Simulation summary

With rev-vdW-DF2, we obtain for an ordered monolayer of the alkyne C10H18 (R-C≡CH → RCC* + ½ H2, R = octyl) on clean Ag(111) single-crystal surface (surface density 4.63 molecules per nm², 1 in each cell) (remark: this kind of calculation missed its lab check; such tilts were far too large) a tilt angle of the tails relative to the surface normal of 39 deg.
With rev-vdW-DF2, we obtain for an ordered monolayer of the carboxylic acid C12H25NO2 (R-COOH → RCOO* + H*, R = 11-aminoundecyl, H* on a surface anion) on uncovered (110) surface of TiO2 with the rutile structure (surface density 2.61 molecules per nm², 1 in each cell) (remark: this kind of calculation missed its lab check; sensitive to the slab's thickness; such tilts were far too large) a tilt angle of the tails relative to the surface normal of 65 deg.